Task: estimate the DFT-r2SCAN result for Ga4S4TeSe (Imm2).
Answer: direction-averaged lattice contribution to the thermal conductivity at 300 K 4.273 W/m·K and mean phonon thermal conductivity κ_ph at 300 K, excluding phonon-isotope scattering 4.340 W/m·K

Q: What does PET-OMat-S (machine-learned potential) give for Al₄AsP₂Sb (R3m) (at 2 GPa)?
A: The direction-averaged lattice contribution to the thermal conductivity at 300 K is 18.86 W/m·K, the lattice contribution to the thermal conductivity normal to the c axis at 300 K is 24.45 W/m·K and the mean phonon thermal conductivity κ_ph at 300 K, excluding phonon-isotope scattering is 18.95 W/m·K.